Computed values

[DD-r2SCAN] α-quartz SiO2 (space group P3221), S substitutional on O complexed with an As substitutional on Si, ground-state structure at each charge state q (remark: not checked against measurements): ε(0/-1) − Ev = 6.17 eV, pressure coefficient of the energy separation from the VBM up to the (0/-1) level = 14 meV/GPa, ∂(E_CBM − ε(0/-1))/∂P = 115 meV/GPa
[RPBE on rescaled PBEsol geometries] Ni (space group Fm-3m), free-standing (110) slab, 0.73 nm thick,, 6-layer slab at 300 K, current in the [1-10] direction (remark: not checked against measurements): conductance per unit width in the ballistic limit = 15.1 G₀/nm, ballistic conductance normalised to cross-sectional area = 1.56 ×10¹⁵ S/m², ballistic conductance per unit area normalised by its bulk value = 0.892, CRTA conductivity divided by the bulk value at identical τ = 0.907, ratio of majority-spin to total ballistic conductance = 33 %
[hybrid DFT (HSE06)] C on O's site with added H near the interface of amorphous Al2O3 on bixbyite In2O3(001), 6.2 Å into the bixbyite In2O3 from interface 1 (remark: one site in one model; includes a wider rearrangement of the stack; not checked against measurements): E_bind of H (isolated-atom reference, positive = stable against loss of the atom), same charge +3 with and without the atom = 3.13 eV, E_bind of H (isolated-atom reference, positive = stable against loss of the atom), same charge +2 with and without the atom = 2.50 eV, Eb vs. free H atom (EF = Ec of bixbyite In2O3, > 0 if bound) = 3.19 eV
[r2SCAN with a full core hole] amorphous Ga2O3, O atom (neighbours Ga at 1.87 Å (which has 4 O), Ga at 1.91 Å (3 O), Ga at 1.95 Å (5 O); 3.55 Å from the defect) at an O vacancy (charge 0; the missing O was bonded to 4 Ga; nearest metals Ga at 2.0 Å, Ga at 2.1 Å, Ga at 2.3 Å, Ga at 2.3 Å and Ga at 3.1 Å), 1 eV broadening, energy scale calibrated to ZnO's measured peak (remark: not checked against measurements; a learned potential made the glass): σ_peak (O K-edge absorption, 1st of 2 peaks) = 1.30 Mb, O K-edge XANES peak height (absolute cross section, 2nd of 2 peaks) = 0.82 Mb
[r2SCAN+rVV10] amorphous HfO2 with 6.7 OH per nm², O atom (bonded to C and Ti, and to Hf of the surface; one of 3 alike) of intact adsorbed Ti(OMe)4, coverage 0.84 per nm² (remark: one small patch, and a learned potential made the glass; a bond of the surface opens): interatomic distance between bonded O and C atoms = 1.42 Å, interatomic distance between bonded O and Ti atoms = 1.96 Å, oxygen–hafnium bond distance to the surface = 2.20 Å, height along the surface normal, measured from the adsorbate-free slab's topmost heavy atom = -1.4 Å
[PBEsol ΔSCF on r2SCAN+rVV10 geometries] bare, unpassivated (10-10) GaN, C atom (bonded to 3 H and C) of intact adsorbed EtSH, 1.01 nm⁻² coverage (remark: not checked against measurements; at best metastable, as a reacted form is lower): C 1s BE shift referenced to C with 3 H and one C as bonded neighbours in ethanethiol vapour = -0.45 eV
[DFT (r2SCAN)] non-crystalline Ga-Zn oxide of metal composition Ga:Zn = 2:1, Ga atom (bonded to 4 O; 3.87 Å from the defect) at interstitial H (charge +1; as a hydroxyl; nearest metals Ga at 2.4 Å, Zn at 2.5 Å, Zn at 2.6 Å, Ga at 2.8 Å and Ga at 3.1 Å) (remark: not checked against measurements; a learned potential made the glass; without the cell's charged background, about 0.2 eV higher per unit of positive charge; with the core hole its sign may differ): Ga 1s binding energy shift without final-state effects, relative to the Ga average in the defect-free film = 0.21 eV, initial-state contribution to the Ga 1s binding energy shift, referenced to the same atom with no defect present = 0.03 eV
[r2SCAN+rVV10] polar o-Hf0.5Zr0.5O2 with 12.5% of the cations replaced by Gd and 3.12% of the O sites left vacant as compensation, (111)-oriented film at +2% biaxial strain, single Hf14Zr14Gd4O62 special quasirandom structure, lowest unconstrained polarization-switching path found for 32 formula units (remark: not checked against measurements; the polar phase is strongly distorted): barrier height for polarization switching = 53.1 meV per formula unit
[DFT (r2SCAN)] one boron atom introduced into the amorphous Ti60Ni40 structure, in one cell, at the highest saddle of the easiest endless path, with nearby atoms Ni 1.90, Ni 1.92, Ti 2.19, Ti 2.31, Ti 2.40, Ti 2.41 Å away (remark: a learned potential made the glass): Bader effective charge of B = -0.89 e, approximate partial molar volume of boron (per atom) = 6.4 Å^3, difference in total cell moment, with added B minus host alone = -0.54 Bohr magnetons, largest displacement of any host atom (here Ni) = 0.71 Å
[r2SCAN on HSE06 geometries] theta-Al2O3 (space group C2/m), F on O's site next to N on O's site, charge +1, spin 1/2, on the O site with 3 Al at a mean 1.83 Å and the O site with 3 Al at a mean 1.79 Å, about C1 symmetry, nucleus: O with 3 Al at 1.73 to 1.90 Å, 2.84 Å from the atom with the most spin: ¹⁷O quadrupole coupling constant = 3.43 MHz, spin density integrated over the atom's Voronoi cell = 0.028 electrons
[r2SCAN+rVV10] pyridine adsorbed on the pristine GaP(110) facet, not dissociated, surface concentration 0.80E14 cm-2: deformation energy of the surface = 0.23 eV, deformation energy of the adsorbate = 0.02 eV, interaction energy between the distorted adsorbate and distorted surface = -1.70 eV, dispersion component of the adsorption energy from the nonlocal correlation functional = -0.31 eV
[DFT (r2SCAN)] 4H-SiC (space group P63mc), interstitial F atom complexed with a Mg substitutional on Si, 4H polytype, charge -1, C1 but nearly Cs symmetry, local vibrational mode: the 2nd highest of 6 found about its light atoms, mostly of atoms other than the defect's F and Mg (remark: the structure changed as it relaxed; further local modes may be missing; may lie within the host's longitudinal optical band): fraction of the mode's kinetic energy on a C atom 2.08 Å from the defect's Mg atom = 0.61, fraction of the mode's kinetic energy on a Si atom 2.60 Å from the defect's Mg atom = 0.07, mode KE fraction on one C at 2.03 Å from defect Mg (higher of 2 values) = 0.04, fraction of the mode's kinetic energy on a C atom 2.03 Å from the defect's Mg atom (smaller fraction of 2 such atoms) = 0.04
[RPBE] interstitial C at the Σ11 (113)[1-10] symmetric tilt grain boundary in fluorite CoSi2, one solute atom per 0.94 nm² (remark: not checked against measurements; it's nearly two separate defects in one place; on the faces it's nearly two separate defects; the fracture surfaces are metastable): Rice-Wang ΔW_sep per solute, most favorable free-surface site on either side of the fracture (< 0 embrittling) = -1.20 eV
[DFT (r2SCAN)] non-crystalline Ga-Zn oxide of metal composition Ga:Zn = 1:1, O atom (neighbours Ga at 1.80 Å (which has 4 O), Zn at 1.93 Å (4 O), Zn at 1.93 Å (4 O); 3.3 Å from the defect) at an O vacancy holding one H (charge -1; as H on metal; the missing O was bonded to 2 Ga and 1 Zn; nearest metals Ga at 1.9 Å, Zn at 2.1 Å, Ga at 2.6 Å, Zn at 3.0 Å and Zn at 3.1 Å) (remark: such values missed their lab check; a learned potential made the glass; metals trap two of the electrons): ¹⁷O NMR quadrupolar coupling parameter C_Q = -5.15 MHz, asymmetry ηQ of the quadrupole coupling tensor = 0.67
[PW6B95-D3(BJ)//ωB97X-D3(BJ)] gas-phase reaction HfI4 + cyclo[OSiH2OSiH2OSiH2OSiH2] → Hf(OSiH2OSiH2OSiH2OSiH2I)I3, second reactant: a molecular model of a siloxane ring of four Si; surface modeled: silica (remark: not checked against measurements; the new group bends back onto the metal, which a surface may not allow): ΔHr(T = 298 K) = -33.2 kJ mol⁻¹
[PBEsol on HSE06 geometries] Si4O5N2-covered Si(001), N dangling bond (backed by two Si) with S in place of the N (charge 0; 4.0 Å into the amorphous Si4O5N2 from the interface; nearest its centre are S at 0.0 Å, Si at 2.1 Å and Si at 2.1 Å) in a stack (remark: atoms' shifts narrowly missed their lab check; one small model of the interface): initial-state N 1s XPS shift produced by the defect at a single atomic site 3.2 Å from its center = 0.10 eV, initial-state N 1s XPS shift produced by the defect at a single atomic site 3.3 Å from its center = 0.18 eV, initial-state O 1s XPS shift produced by the defect at a single atomic site 3.3 Å from its center = 0.01 eV, initial-state O 1s XPS shift produced by the defect at a single atomic site 3.6 Å from its center = 0.08 eV, initial-state Si 2p XPS shift produced by the defect at a single atomic site 3.6 Å from its center = 0.08 eV, defect-induced chemical shift of the silicon 2p binding energy (initial state, one atom, lower-valued of 2 environments at 3.8 Å from the defect centre) = -0.10 eV
[DFT (PBEsol)] C54 TiSi2 (113) twin boundary with Ni substituting for Si, solute density 1.4 per nm², axis labels chosen so that a < b < c (remark: not checked against measurements): segregation energy relative to the equivalent site in bulk TiSi2 (negative if bound), most stable site = -2.14 eV
[r2SCAN+rVV10] bilayer of α-In2Se3-type In2S3 (fourfold side up) on α-In2Se3-type In2S3 (fourfold side down) sliding from AbBcA BaCcB to AbBcA CbAaC stacking, under a normal load of 1 GPa, stacking sequence read from the bottom, uppercase = anion (remark: not checked against measurements; a layer's own planes slip at some shifts, so it may keep its form only by symmetry): line energy of a shear domain wall in the Frenkel-Kontorova model = 0.901 eV/nm, Frenkel-Kontorova tensile soliton energy = 1.612 eV/nm, domain wall (DW) width (tensile type, Frenkel-Kontorova estimate) = 5.20 nm
[DFT (PBEsol)] wurtzite ZnO alloyed with Cd at 8.33% of the cation sites, (0001) epitaxial film, +1% biaxial strain, alloy modeled by one Zn44Cd4O48 SQS (remark: not checked against measurements; the gap is narrow, which makes responses unsure): kt² = 9.5 %
[DD-RSH-CAM] MgAl2O4 spinel, Si substitutional on O (remark: an unsure finite-size correction; the host's gap may be too wide): ε(+5/+4) − Ev = 2.98 eV, Ec − ε(+5/+4) = 6.25 eV
[r2SCAN with HSE06 band edges] HfSiO4 (space group I41/amd), interstitial Ni (remark: a lower state may be missing): ZPL energy for electron capture by the +2 charge state = 3.88 eV, E_rel (e⁻ capture at q = +2) = 1.51 eV, average phonon energy for electron capture in charge state +2 = 60 meV, lower bound on the Huang–Rhys factor S for electron capture in charge state +2 = 25.1, classical ΔEb for nonradiative electron capture at charge +2 = 0.93 eV, photoluminescence linewidth at room temperature for recombination of a conduction-band electron with the defect in charge state +2 = 0.78 eV
[TASK on r2SCAN geometries] SiGe (F-43m) with O on 3.12% of the Si sites (7.3×10²⁰ cm⁻³), ordered alloy, periodic array of neutral dopants, at the undoped r2SCAN lattice, site symmetry 3m, no spin-orbit coupling (remark: not checked against measurements; another form is close in energy, and other methods may prefer it): doping shift ΔEv of the lowest-energy component of the split VB edge = -0.119 eV, spectral weight carried by the lowest component of the split valence band maximum = 82 %, valence band edge shift due to doping (second split component from the bottom) = 0.765 eV, spectral weight carried by the second-lowest component of the split valence band maximum = 8 %
[RPBE//rev-vdW-DF2] reaction Mo(CH2CHCH2)Cp(CO)2* → Mo(CH2CHCH2)(CO)2* + (Cp)* on Mo(110) precovered with 4.6 O per nm², supercell area of 1.75 nm² (remark: the barrier may be too high, as the path starts above the reactants' lowest state; any barrier to entering the layer is left out; DFT didn't follow the whole path): ETS − E(gas-phase reactant) = 0.73 eV
[r2SCAN on HSE06 geometries] cassiterite (SnO2), Ag substitutional on Sn, charge 0, spin 1/2, about C2h symmetry, nucleus: Sn with 6 O at 2.05 to 2.09 Å, 3.71 Å from the atom with the most spin, mean of 2 alike (remark: the isotropic part lacks core polarization): isotropic ¹¹⁹Sn hyperfine coupling constant A_iso = 6.67 MHz, anisotropic part (A∥ − a)/2 of the ¹¹⁹Sn hyperfine interaction = -1.10 MHz
[optB88-vdW//rev-vdW-DF2] H elimination from adsorbed SiH3N(CH3)2 to adsorbed SiH2N(CH3)2 on Si-terminated IrSi(011) (lattice axes b < a < c) carrying 7.6 preadsorbed Si/nm², supercell area of 1.57 nm² (remark: the same calculation in rev-vdW-DF2 missed its lab check on clean surfaces' barriers): ETS − EIS, with the adsorbed reactant as initial state = 0.37 eV, ETS − E(gas-phase reactant) = -0.65 eV
[DFT (r2SCAN)] monoclinic ZrO2 (space group P21/c), Tc on Zr's site, net spin 1 μB at charge +2 and 2 μB at charge +1 (remark: the host also self-traps holes; such energies were too low in their lab check): vertical optical transition energy for hole ionization at q = +2 = 1.61 eV
[r2SCAN+rVV10] unpassivated IrO2(110) surface, etch step *OH + *OH → *O + H2O(g) (H2O forming from OH and a neighbouring OH; once the site has reacted with 2 HF), 1.20 nm² supercell (remark: not checked against measurements; other bonds change too; the initial surface may have a lower form): reverse barrier from the adsorbed products = 1.46 eV
[ωB97X-D3(BJ)] the gas-phase protolysis Ni(acac)2 + HI → Ni(acac)I + Hacac, Hacac: acetylacetone (enol), acac: acetylacetonate (remark: a ground state's spin is unsure): r(Ni–O) of the reacting bond in the first reactant = 1.93 Å, Mayer bond index for the Ni-O bond that reacts in the first reactant = 1.03, Hirshfeld charge of Ni in the first reactant = 0.42 e
[RPBE//r2SCAN+rVV10] clean (110) surface of W, reaction Cu(acac)2 → Cu(acac)* + acac* (dissociative adsorption), 1.13 nm² supercell (remark: not checked against measurements): E_ads of the unreacted molecule (negative = bound) = -1.27 eV, best-site reaction energy, separated reactants to product (best of the sites found) = -1.58 eV
[hybrid DFT (HSE06)] Cl_O in amorphous In-Ga oxide (In:Ga = 1:5), at an O position whose bonds measured 1.87 and 1.89 Å to Ga and 2.13 Å to In before the defect was introduced (remark: a learned potential made the glass; not checked against measurements; one site in one model; includes a lasting rearrangement of the glass): Fermi level, counted upwards from the conduction band minimum, at which the ion takes two electrons and parts into a neutral O vacancy and a distant ion (charge +1) = 0.33 eV
[r2SCAN+rVV10] TiN(111), with a full layer of O in the places of the next N, and H on one O in three, band of the O-H stretch of OH bonded to three Ti (4 modes per cell), 0.9 nm² cell (remark: an idealized termination): average length of the stretching bonds = 0.963 Å, Cartesian interatomic force constant along the bond = 49.0 eV/Å²
[DFT (PBEsol)] intergranular diffusion of O along the Σ9 (221)[1-10] symmetric tilt boundary in fcc Ir (remark: the same calculation in r2SCAN missed its lab check): activation enthalpy of diffusion in the [1-10] direction, including any defect formation enthalpy = 0.20 eV, activation enthalpy of diffusion in the [11-4] direction, including any defect formation enthalpy = 2.09 eV, minimum activation energy over directions, referenced to bulk diffusion = -2.45 eV, activation enthalpy of s·δ·Dgb relative to volume diffusion, lowest-energy direction = -3.44 eV